Calculations on a Ge vacancy near the interface of SiO2 on Si0.75Ge0.25(001) strained to Si (6.1 Å into the Si0.75Ge0.25 from interface 2, at a site bonded to 1 Ge + 3 Si) with r2SCAN (remark: one site in one model; one charge is only metastable; a nearby site is lower; a lower state of another sort isn't counted; the same calculation in HSE06 missed its lab check) yield an energy of the +1/0 transition level relative to the valence-band edge of Si0.75Ge0.25 of -0.16 eV.